* B4 zinc monoxide, at 7.5 GPa: HSE06@PBE calculated min. direct gap 2.692 eV [measured: ZnO (P63mc) at ambient pressure: band gap 3.44 eV]
* BP [P63/mmc]: DFT (r2SCAN) ΔHf 0.9 eV atom⁻¹ [measured: BP (cubic, F-43m): formation enthalpy -27.6 kcal/mol (298 K)]